{"compound": "Si5O9(C2O4)", "space_group": "#5", "system": "element: C", "method": "BSE on r²SCAN", "E_CBM − E_peak for the first C K-edge XANES peak (BSE) [eV]": 7.4, "carbon K-edge XANES linear dichroic signal [Mb]": 17.80}